## ZrRhAl2 in #123, Sn substituting for Al (SnAl), 1 out of 16
HISS results
mean density of states in a window of roughly ±0.4 eV centred on EF: 0.412 states/eV per atom

## sudovikovite (platinum diselenide), Be substituting for Pt (BePt), 1 out of 9
rVV10 results
mean density of states in a window of roughly ±0.4 eV centred on EF: 0.299 states/eV per atom